Computed values

crystal	space group	theory	remark	heat of formation [eV per atom]
Sc5AuAg4	P4/mmm	optB86b-vdW	doubtful: it includes the strain energy of another functional's geometry	-0.41
Y3Sc3B2N8	R3m	r2SCAN	-	-1.00